At the Boltzmann equation in PET-MAD, on a structure that the potential relaxed and DFT didn't level, MgZn2Te3 [Cc] (temperature: 300) shows a 4ph share of the total scattering rate of heat-carrying phonons at room temperature (phonon BTE with an ML potential) of 22.0 %, a Λ at κ$_{cum}$/κ$_L$ = 0.5 (MLP-based phonon BTE, 300 K) of 411.7 nm, a 300 K lattice thermal conductivity (LTC) along a from the Peierls–Boltzmann equation using a machine-learned potential of 16.09 W/mK, a κ$_{ph}$,b (300 K, MLIP + BTE) of 13.13 W/mK and a lattice thermal conductivity κ$_L$ in the c direction at room temperature from the phonon BTE with a machine learning interatomic potential of 16.58 W/mK.